Simulation summary

Compound, Space group, Case, Functional, ΔE_sub [eV]
NiAu₂In, P4/mmm, "copper incorporated on the gold sublattice (Cu_Au), 1 out of 16", HSE, 0.0